Simulation summary

compound  symmetry  functional  remark  result  observed
Au$_2$AgPd$_6$Mg$_3$  No. 12  EAM (force field)  -  G$_{VRH}$ 30.62 GPa; VRH Young's modulus 84.85 GPa; highest zone-center phonon frequency of the computed cell 332.5 cm⁻¹; ν$_{VRH}$ 0.385; v$_L$ (polycrystal) 4.029 km s⁻¹; polycrystalline shear wave velocity 1.740 km s⁻¹  -
Cs$_3$FCl$_2$  No. 164  DFT-PBEsol  -  G$_{VRH}$ 7.22 GPa; VRH Young's modulus 19.01 GPa; elastic tensor component C$_{11}$ 24.23 GPa; elastic tensor component C$_{12}$ 12.15 GPa; elastic tensor component C$_{13}$ 14.35 GPa  -
Zn$_3$Ti$_2$Hf  No. 123  PET-OMat-S (machine-learned potential)  -  G$_{VRH}$ 48.67 GPa; VRH Young's modulus 127.6 GPa; elastic tensor component C$_{11}$ 139.5 GPa; elastic tensor component C$_{12}$ 99.27 GPa; elastic tensor component C$_{13}$ 99.22 GPa; elastic tensor component C$_{33}$ 137.8 GPa  -
Li$_2$KRbTe$_2$  No. 99  PET-OMat-S+D3(BJ) (machine-learned potential)  -  G$_{VRH}$ 12.88 GPa; VRH Young's modulus 32.24 GPa; elastic tensor component C$_{11}$ 43.60 GPa; elastic tensor component C$_{12}$ 8.62 GPa; elastic tensor component C$_{13}$ 13.89 GPa; elastic tensor component C$_{33}$ 34.49 GPa  -
CdMgSi$_2$Sb$_2$As$_2$  No. 5  Hartree-Fock  -  G$_{VRH}$ 37.45 GPa; VRH Young's modulus 92.84 GPa; highest zone-center phonon frequency of the computed cell 401.4 cm⁻¹; mixing energy relative to MgCdSi$_2$As$_4$ and MgCdSi$_2$Sb$_4$ in the I$\bar{4}$ structure 33.10 meV/atom; ν$_{VRH}$ 0.240; v$_L$ (polycrystal) 5.021 km s⁻¹  -
NbHf$_3$CN$_3$  No. 221  SevenNet-l3i5 (machine-learned potential)  -  G$_{VRH}$ 126.8 GPa; VRH Young's modulus 328.9 GPa; elastic tensor component C$_{11}$ 516.2 GPa; elastic tensor component C$_{12}$ 148.2 GPa; elastic tensor component C$_{44}$ 98.37 GPa; ν$_{VRH}$ 0.298  -
CaF2-type CoSi$_2$  -  PET-OMAD-S (machine-learned potential)  -  G$_{VRH}$ 83.91 GPa; VRH Young's modulus 220.1 GPa; elastic tensor component C$_{11}$ 278.6 GPa; elastic tensor component C$_{12}$ 152.8 GPa; elastic tensor component C$_{44}$ 101.7 GPa; ν$_{VRH}$ 0.312  Young's modulus = 160 GPa, C11 = 225 GPa (single crystal, 298 K, ultrasonic), C12 = 138 GPa (single crystal, 298 K, ultrasonic), C44 = 84 GPa (single crystal, 298 K, ultrasonic)
Rh$_2$CaO$_6$  No. 162  DFT-r2SCAN  doubtful  G$_{VRH}$ 30.14 GPa; VRH Young's modulus 82.85 GPa; elastic tensor component C$_{11}$ 196.5 GPa; elastic tensor component C$_{12}$ 152.6 GPa; elastic tensor component C$_{13}$ 75.18 GPa; elastic tensor component C$_{33}$ 104.0 GPa  -
EuSrSb2As2  Pm  MACE-MPA-0 (machine-learned potential)  -  G$_{VRH}$ 19.66 GPa; VRH Young's modulus 49.58 GPa; ν$_{VRH}$ 0.261; v$_L$ (polycrystal) 3.123 km s⁻¹; polycrystalline shear wave velocity 1.777 km s⁻¹; Debye temperature from elastic wave velocities 193.4 K  -
AuCu$_3$N  No. 221  PET-OMAD-S (machine-learned potential)  -  G$_{VRH}$ 52.99 GPa; VRH Young's modulus 143.7 GPa; elastic tensor component C$_{11}$ 252.7 GPa; elastic tensor component C$_{12}$ 122.4 GPa; elastic tensor component C$_{44}$ 46.14 GPa; ν$_{VRH}$ 0.356  -
BiCu$_2$Ca$_2$As  No. 187  PET-OMAD-S (machine-learned potential)  -  G$_{VRH}$ 33.66 GPa; VRH Young's modulus 83.89 GPa; elastic tensor component C$_{11}$ 139.1 GPa; elastic tensor component C$_{12}$ 51.10 GPa; elastic tensor component C$_{13}$ 29.40 GPa; elastic tensor component C$_{33}$ 56.28 GPa  -
Ga$_2$Al$_2$As$_3$Bi  No. 35  DFT (LDA)  -  G$_{VRH}$ 35.52 GPa; VRH Young's modulus 90.29 GPa; ν$_{VRH}$ 0.271; v$_L$ (polycrystal) 4.591 km s⁻¹; polycrystalline shear wave velocity 2.574 km s⁻¹; Debye temperature from elastic wave velocities 294.5 K  -
HgSrBaAs$_2$  No. 36  DFT-PBEsol  -  G$_{VRH}$ 24.55 GPa; VRH Young's modulus 61.62 GPa; ν$_{VRH}$ 0.255; v$_L$ (polycrystal) 3.383 km s⁻¹; polycrystalline shear wave velocity 1.940 km s⁻¹  -
AlMnSi  No. 107  PET-OMat-S (machine-learned potential)  -  G$_{VRH}$ 130.4 GPa; VRH Young's modulus 314.7 GPa; elastic tensor component C$_{11}$ 301.4 GPa; elastic tensor component C$_{12}$ 120.2 GPa; elastic tensor component C$_{13}$ 117.4 GPa; elastic tensor component C$_{33}$ 294.2 GPa  -
AgAuTi$_4$  No. 123  MACE-MPA-0 (machine-learned potential)  -  G$_{VRH}$ 45.98 GPa; VRH Young's modulus 123.2 GPa; elastic tensor component C$_{11}$ 204.0 GPa; elastic tensor component C$_{12}$ 67.32 GPa; elastic tensor component C$_{13}$ 113.8 GPa; elastic tensor component C$_{33}$ 151.7 GPa  -
Al$_6$TaNb  No. 12  PET-OMAD-S (machine-learned potential)  -  G$_{VRH}$ 85.75 GPa; VRH Young's modulus 207.5 GPa; ν$_{VRH}$ 0.210; v$_L$ (polycrystal) 6.350 km s⁻¹; polycrystalline shear wave velocity 3.848 km s⁻¹; Debye temperature from elastic wave velocities 506.5 K  -
SrCu2GeSi  I4mm, tetragonal  PET-OMat-S (machine-learned potential)  -  G$_{VRH}$ 46.37 GPa; VRH Young's modulus 115.6 GPa; elastic tensor component C$_{11}$ 148.4 GPa; elastic tensor component C$_{12}$ 21.47 GPa; elastic tensor component C$_{13}$ 52.93 GPa; elastic tensor component C$_{33}$ 132.3 GPa  -
Ga$_2$PtHf  No. 63  MACE-MPA-0 (machine-learned potential)  -  G$_{VRH}$ 58.18 GPa; VRH Young's modulus 155.7 GPa; highest zone-center phonon frequency of the computed cell 230.5 cm⁻¹; ν$_{VRH}$ 0.338; v$_L$ (polycrystal) 4.334 km s⁻¹; polycrystalline shear wave velocity 2.143 km s⁻¹  -
Pb$_2$TlKBr$_6$  No. 146  MACE-MPA-0 (machine-learned potential)  -  G$_{VRH}$ 5.33 GPa; VRH Young's modulus 14.56 GPa; elastic tensor component C$_{11}$ 25.82 GPa; elastic tensor component C$_{12}$ 16.15 GPa; elastic tensor component C$_{13}$ 15.11 GPa; elastic tensor component C$_{33}$ 20.36 GPa  -
Pd$_2$La$_2$SiAs  No. 187  PET-OMAD-S (machine-learned potential)  -  G$_{VRH}$ 26.56 GPa; VRH Young's modulus 72.66 GPa; elastic tensor component C$_{11}$ 153.4 GPa; elastic tensor component C$_{12}$ 96.73 GPa; elastic tensor component C$_{13}$ 72.74 GPa; elastic tensor component C$_{33}$ 89.80 GPa  -
Al$_4$Ti$_2$Ta  No. 139  PET-OMAD-S (machine-learned potential)  -  G$_{VRH}$ 73.82 GPa; VRH Young's modulus 183.2 GPa; elastic tensor component C$_{11}$ 217.5 GPa; elastic tensor component C$_{12}$ 98.16 GPa; elastic tensor component C$_{13}$ 70.16 GPa; elastic tensor component C$_{33}$ 167.1 GPa  -
Y3CuZn2  P4/mmm  MACE-MPA-0 (machine-learned potential)  -  G$_{VRH}$ 32.41 GPa; VRH Young's modulus 82.72 GPa; elastic tensor component C$_{11}$ 95.00 GPa; elastic tensor component C$_{12}$ 47.64 GPa; elastic tensor component C$_{13}$ 46.47 GPa; elastic tensor component C$_{33}$ 84.31 GPa  -
Pd$_2$YAg  No. 123  PET-OMat-S (machine-learned potential)  -  G$_{VRH}$ 31.52 GPa; VRH Young's modulus 85.34 GPa; elastic tensor component C$_{11}$ 117.0 GPa; elastic tensor component C$_{12}$ 100.6 GPa; elastic tensor component C$_{13}$ 67.82 GPa; elastic tensor component C$_{33}$ 170.1 GPa  -
B1 InN  -  DFT-r2SCAN  -  G$_{VRH}$ 109.4 GPa; VRH Young's modulus 274.4 GPa; elastic tensor component C$_{11}$ 293.5 GPa; elastic tensor component C$_{12}$ 132.2 GPa; elastic tensor component C$_{44}$ 134.2 GPa; highest zone-center phonon frequency of the computed cell 501.6 cm⁻¹  -